Task: estimate the vdW-DF2 result for SrRu2O6 in P-31m, trigonal (remark: doubtful: it includes the strain energy of another functional's geometry).
Answer: formation energy from the elements -1.77 eV atom⁻¹

Task: estimate the AM05 result for In4Al4N2AsP5 in Imm2, orthorhombic (remark: doubtful: it includes the strain energy of another functional's geometry).
Answer: formation energy from the elements -0.29 eV atom⁻¹